Simulation summary

r2SCAN predicts that PdHf4Ge4 (Pnma, #62) has an average energy of a set of vacancies of 1.09 eV.